DFT results

Ni₂La₅Te (space group I4/mcm) by r2SCAN meta-GGA => volume 28.4 Å³/atom
Sn₄NiCoY₂ (space group Pm) by r2SCAN meta-GGA => volume 22.0 Å³/atom
SnInAu (space group F-43m) by r2SCAN meta-GGA => volume 24.4 Å³/atom
CoGa2Br6Cl2 (space group C2/m) by r2SCAN+U+rVV10 => volume 29.1 Å³/atom
Rb2SrCdP2 (space group Pmc21) by r2SCAN+rVV10 => volume 28.2 Å³/atom
MgSeF₆ (space group P2₁/c) by r2SCAN meta-GGA => volume 13.2 Å³/atom
IrAgTlF₆ (space group C2) by r2SCAN meta-GGA => volume 18.6 Å³/atom
CuNi2Mn3(PO4)6 (space group P1) by r2SCAN+U => volume 11.5 Å³/atom
PuSc₃Li₄S₈ (space group R-3m) by r2SCAN meta-GGA => volume 18.8 Å³/atom
K2MnBr4 (space group P21/m) by r2SCAN+U+rVV10 => volume 33.1 Å³/atom
K3HoBr6 (space group P21/c) by r2SCAN+rVV10 => volume 34.3 Å³/atom
SnLiKF₆ (space group P-31c) by r2SCAN meta-GGA => volume 15.6 Å³/atom